Compound & Symmetry & Theory & Calculated electronic band gap [eV] \\
\hline
Cu6 Sb1 Sn1 & Pmm2 & r2SCAN & 0.0 \\
Cl6 Cs1 Rb1 Sn1 & F-43m & HSE06 & 3.9 \\